HSEsol predicts that Cs2CaCl4 in I4/mmm has a formation energy per atom of -2.38 eV/atom.
r2SCAN+rVV10 predicts that Cs3K8SbTe4 in I4/m has a formation energy per atom of -1.06 eV/atom.
r2SCAN gives Ta2W2As in P4mm a formation energy per atom of -0.24 eV/atom.
vdW-DF3-opt2 predicts that Tl2Ge7S8 in P21/c has a formation energy per atom of -0.32 eV/atom.
r2SCAN gives LaCdAsO in R-3m a formation energy per atom of -1.98 eV/atom.
r2SCAN predicts that MgHfSe3 in P6322 has a formation energy per atom of -1.38 eV/atom.
r2SCAN predicts that InHf2NS2 in R-3m has a formation energy per atom of -1.48 eV/atom.
r2SCAN+U gives CuRh2O4 in I41/amd a formation energy per atom of -0.93 eV/atom.
r2SCAN gives CoOs2Au2Al4 in Cmcm a formation energy per atom of -0.44 eV/atom.
r2SCAN gives WPd2 in I4/mmm a formation energy per atom of 0.12 eV/atom.
r2SCAN gives dipalladium trioxide in Cmmm a formation energy per atom of -0.41 eV/atom.
r2SCAN gives Li2CaNi3O8 in P4332 a formation energy per atom of -1.59 eV/atom.
HSE06 gives beryllium arsenide in I-42d a formation energy per atom of -0.17 eV/atom.
r2SCAN gives Sr13Bi6O4 in Cm a formation energy per atom of -1.79 eV/atom.
Experimentally, Cu2Se (phase not stated) has a formation enthalpy of -14.5 kcal/mol. r2SCAN predicts that dicopper selenide in P43212 has a formation energy per atom of -0.10 eV/atom.
HSE06 gives TaMoO4 in I41md a formation energy per atom of -2.42 eV/atom.